Simulation summary

Task: estimate the LDA result for a (100)-oriented surface of NiCaGe in P4/nmm (slab thickness = 6.2 Å).
Answer: work function 3.40 eV

Task: estimate the AM05 result for the (100) surface of TaRuRhGa in I-4m2 (10.3 Å film).
Answer: density of states within about 0.2 eV of the Fermi level 0.688 states/eV per atom

Q: What does HSE06 give for Mo2TlO2Cl7 in Pmmn?
A: The calculated widest gap near the Fermi level is 2.236 eV, the calculated gap between filled and empty levels is 2.236 eV and the largest spin moment on one atom is 0.879 μB.

Task: estimate the HSE06 result for a neutral Sn vacancy in La5Sn2O12 in C2/m (38-atom cell).
Answer: density of states within about 0.4 eV of the Fermi level 0.633 states/eV per atom